Calculated properties

r2SCAN+rVV10 gives the reaction O-[C5H10F3Si]* + HfCl4 → O-HfCl3* + [C5H10F3Si]Cl at a full inhibitor layer of (dimethylamino)dimethyl(3,3,3-trifluoropropyl)silane (bound by SiMe2(C2H4CF3)(NMe2) + H* → SiC5H10F3* + C2H7N; 2.1 per nm²) on amorphous SiO2 with 4.1 OH per nm² (1.45 nm² cell) (remark: one patch of a glass that a learned potential made; the slab has a lower form) a net Bader charge of the reacting O atom at the TS of -1.58 e, a net Bader charge of the reacting Si atom at the TS of 2.91 e, a net Bader charge of the reacting Hf atom at the TS of 2.53 e and a net Bader charge of the reacting Cl atom at the TS of -0.70 e.